crystal	space group	method	stiffness matrix element C44 [GPa]	polycrystalline Poisson's ratio ν (Hill average)	longitudinal wave speed cL in a polycrystal [km s⁻¹]	polycrystalline transverse sound velocity [km s⁻¹]	Debye temperature ΘD from the average sound velocity [K]
SrIrO6I	P312	SevenNet-l3i5 (machine-learned potential)	33.38	0.334	4.533	2.261	305.0